Compound, Space group, Method, Remark, net spin moment [μ_B/atom]
Mo4C, "P2_1, #4", r²SCAN, -, 0.00
ErFe3N4, Cm, r²SCAN, 4f moments left out, 0.00
Ti3MnC4, "Cmmm, #65", r²SCAN, -, 0.00
Cs3TeO4I, "P3m1, #156", r²SCAN, -, 0.00
PtSb4Si4Te11, "P1, #1", r²SCAN+rVV10, -, 0.00
WSb2F, C2/m, r²SCAN+rVV10, -, 0.01
YMn2Si2, "I4/mmm, #139", r²SCAN, -, 0.00
Fe3CrO6, "Cm, #8", r²SCAN+U, -, 0.20